| Formula | Symmetry | System | measured | Theory | Remark | Electron affinity (EA) [eV] |
|---|---|---|---|---|---|---|
| MgZnO2 | Cm | (010) surface, 8.3 Å film | - | DFT (LDA) | - | 3.55 |
| GaLaO$_{3}$ | - | film with its surfaces parallel to the (100) planes, about 8 Å thick | - | DFT-PBEsol | - | 3.36 |
| zinc-blende CuCl | F-43m | (110) surface, 9.6 Å film | - | DFT-PBE | doubtful: the cells may differ in a second way, such as a distortion that only some of them made, so their differences needn't come from the stated change | 4.09 |
| SrSbSe3 | - | sheet | - | hybrid DFT (HSE06) | - | 4.30 |
| 4H-ZnS | P63mc | (10-10) surface, 6.7 Å film | ZnS (cubic, F-43m): electron affinity 3.9 eV (298 K) | DFT-PBE | - | 3.81 |
| CrBr$_{2}$ | C2/m, #12 | ultrathin sheet, 4 layers | - | PBE+D3(BJ) | not the ground state | 4.45 |
| GeSi$_{2}$N$_{4}$ | P2$_{1}$/m, #11 | (010) surface plane, 7.4 Å film | - | DFT (r2SCAN) | - | 4.72 |
| rutile GeO2 | P42/mnm | (110) surface, 9.5 Å film | - | DFT (LDA) | - | 6.83 |
| SnPbSSe | R3m, #160 | (11-20) surface plane, 8.5 Å film | - | optB88-vdW | - | 3.75 |
| SnSi$_{2}$Ge$_{3}$ | P3m1, #156 | (11-20) surface plane, 8.0 Å film, hydrogen-capped | - | hybrid DFT (HSE06) | - | 3.12 |
| Ga$_{3}$PAsSb | P3m1, #156 | (11-20) surface plane, 8.1 Å film | - | DFT-PBE | - | 3.98 |
| BiNaO$_{2}$ | P2$_{1}$/m, #11 | (001) surface plane, 19.4 Å film | - | DFT (r2SCAN) | doubtful: the cells may differ in a second way, such as a distortion that only some of them made, so their differences needn't come from the stated change | 2.04 |